Computed values

| compound | symmetry | system | functional | result |
|---|---|---|---|---|
| triclinic Ir₃Se₃BrCl₂ | P1̄ | - | r2SCAN+rVV10 | calculated energy gap 1.11 eV |
| rhombohedral BaCo(CO₃)₂ | R3̄ | - | DFT-r2SCAN | volume 12.3 Å³ per atom |
| trigonal CsCoFeO₄ | P31c | - | DFT-r2SCAN | density 4.10 g/cm3; formation energy with respect to competing phases 11 meV atom⁻¹; cohesion energy 4.60 eV atom⁻¹ |
| rhombohedral Ca₃GeN₃ | R3̄ | - | DFT-r2SCAN | density 3.45 g/cm3; formation energy with respect to competing phases -3 meV atom⁻¹; cohesion energy 4.49 eV atom⁻¹ |
| orthorhombic YAcS₃ | Pnma | - | r2SCAN+rVV10 | ΔEf -2.50 eV atom⁻¹ |
| tetragonal Cs₃FeBr₅ | I4/mcm | - | r2SCAN+U | volume 40.2 Å³ per atom |
| monoclinic La₈Fe₂As₉ | C2/m | - | DFT-r2SCAN | net magnetization 0.00 μ_B/atom |
| tetragonal CsNa₂Pb₂Cl₇ | P4/mmm | - | DFT-HSE06 | calculated energy gap 2.74 eV |
| orthorhombic CuFe₂(CN)₃ | Cmc2₁ | - | DFT-r2SCAN | volume 11.4 Å³ per atom |
| tetragonal CsV₂HS₂ | P4/mmm | - | r2SCAN+rVV10 | volume 18.9 Å³ per atom |
| orthorhombic K₂VAsO₅ | Pma2 | - | DFT-r2SCAN | ΔEf -2.13 eV atom⁻¹ |
| hexagonal LiZr₅Sb₃ | P6₃/mcm | - | DFT-PBE | ΔEf -0.59 eV atom⁻¹ |
| monoclinic LiAc₂OsO₆ | P2₁/c | - | DFT-r2SCAN | density 9.64 g/cm3; formation energy with respect to competing phases -79 meV atom⁻¹; cohesion energy 6.10 eV atom⁻¹ |
| orthorhombic ThIrPdPt | Pmmm | - | DFT-r2SCAN | volume 18.2 Å³ per atom |
| MnFeScO4 | P4122 | - | DFT-r2SCAN | density 4.59 g/cm3; formation energy with respect to competing phases 20 meV atom⁻¹; cohesion energy 5.86 eV atom⁻¹ |
| tetragonal IrAu₃Zn₄ | I4/mmm | - | DFT-r2SCAN | bulk modulus B0 160 GPa |
| phenacite-type Ge₃N₄ | - | - | DFT-r2SCAN | volume 12.3 Å³ per atom |
| rhombohedral CsLuS₂ | R3̄m | - | r2SCAN+rVV10 | ΔEf -2.12 eV atom⁻¹ |
| tetragonal LuOs₂Si₂ | I4/mmm | - | DFT-r2SCAN | volume 16.3 Å³ per atom |
| hexagonal Mg₃CuAu₂In₃ | P6̄2m | - | DFT-r2SCAN | density 8.41 g/cm3; cohesion energy 2.91 eV atom⁻¹; total density of states (TDOS) at EF 0.29 per eV per atom |
| monoclinic Rb₃CuAu₂S₃ | P2₁/m | - | r2SCAN+rVV10 | density 4.87 g/cm3; cohesion energy 3.43 eV atom⁻¹ |
| CuRh2O6 | Pnnm | - | DFT-r2SCAN | maximum magnetic moment on an individual atom 0.85 μ_B; magnetic polarization J 0.00 T; energy by which FM order is favored over the best competing order -20 meV per magnetic atom |
| tetragonal WGe₂ | I4/mmm | compare: elements | DFT (LDA) | volume in the local-density approximation 14.61 Å³ per atom; LDA formation energy -0.030 eV atom⁻¹ |
| cubic GdMgCu₄ | F4̄3m | - | DFT-r2SCAN | density 7.78 g/cm3; formation energy with respect to competing phases -35 meV atom⁻¹; cohesion energy 3.75 eV atom⁻¹; total density of states (TDOS) at EF 0.44 per eV per atom |